First-principles data

compound & functional & remark & result \\
\hline
Cmc21 Zn2PN3(100) on P63mc AlN(11-20) & r2SCAN+rVV10 & - & work of separation (WoS) 4.16 J m⁻²; shortest film–substrate distance 1.94 Å; interface dipole potential -0.659 eV \\
rhombohedral CaGa2As2(10-14)/cubic C(100) interface & r2SCAN+rVV10 & - & work of separation (WoS) 1.47 J m⁻²; shortest film–substrate distance 2.02 Å; interface dipole potential -1.86 eV \\
fcc Pt(100)/monoclinic CaGa4O7(110) interface, lattice match 2 & r2SCAN+rVV10 & this method failed a lab check: work of separation & work of separation (WoS) 1.78 J m⁻² \\
orthorhombic Sc2S3(001)/triclinic In4Sn3O12(001) interface & r2SCAN+rVV10 & - & work of separation (WoS) 1.32 J m⁻²; shortest film–substrate distance 1.95 Å; interface dipole potential 0.655 eV \\
rhombohedral Bi2Te2S(0001)/orthorhombic RbO(011) interface & r2SCAN+rVV10 & - & work of separation (WoS) 0.404 J m⁻²; shortest film–substrate distance 3.68 Å; interface dipole potential 2.82 eV \\
cubic CoSi(111)/hexagonal MoS2(0001) interface & r2SCAN+rVV10 & this method failed a lab check: work of separation & work of separation (WoS) 1.51 J m⁻² \\
bcc Na(110)/hexagonal Ta2GaC(0001) interface & r2SCAN+rVV10 & - & work of separation (WoS) 1.61 J m⁻²; shortest film–substrate distance 2.89 Å; Φ(Na) − Φ(Ta2GaC) -1.49 eV \\
β-Mo2N(001)/tetragonal Mo5Si3(100) interface & r2SCAN+rVV10 & - & work of separation (WoS) 3.94 J m⁻²; shortest film–substrate distance 2.12 Å; Φ(Mo2N) − Φ(Mo5Si3) -0.613 eV \\
C2/m NbAs2(001) on R3m MoS2(0001) & r2SCAN+rVV10 & this method failed a lab check: work of separation & work of separation (WoS) 1.06 J m⁻² \\
Pn-3m Ag2O(100) on P-3m1 BaMg2Bi2(10-11) & r2SCAN+rVV10 & - & work of separation (WoS) 1.88 J m⁻²; shortest film–substrate distance 1.93 Å; interface dipole potential 0.650 eV \\
cubic InSb(100)/cubic PbTe(100) interface & r2SCAN+rVV10 & - & work of separation (WoS) 0.680 J m⁻²; shortest film–substrate distance 3.15 Å; interface dipole potential 0.115 eV \\
monoclinic Sb2AsS2(20-1)/cubic GaAs(110) interface & r2SCAN+rVV10 & - & work of separation (WoS) 0.327 J m⁻²; shortest film–substrate distance 3.28 Å; interface dipole potential 0.292 eV \\
rhombohedral Bi2Te2Se(0001)/orthorhombic Sb2S3(100) interface & r2SCAN+rVV10 & - & work of separation (WoS) 0.216 J m⁻²; shortest film–substrate distance 3.57 Å; interface dipole potential -0.0725 eV \\
orthorhombic NiSi(011)/tetragonal GeO2(101) interface, lattice match 2 & r2SCAN+rVV10 & this method failed a lab check: work of separation & work of separation (WoS) 1.96 J m⁻² \\
monoclinic HfSe3(001)/tetragonal CuGaS2(110) interface & r2SCAN+rVV10 & - & work of separation (WoS) 0.352 J m⁻²; shortest film–substrate distance 2.71 Å; interface dipole potential 0.0446 eV \\
hexagonal SrIn2P2(10-10)/tetragonal BaTiO3(210) interface & r2SCAN+rVV10 & - & work of separation (WoS) 0.629 J m⁻²; shortest film–substrate distance 2.17 Å; interface dipole potential 0.242 eV \\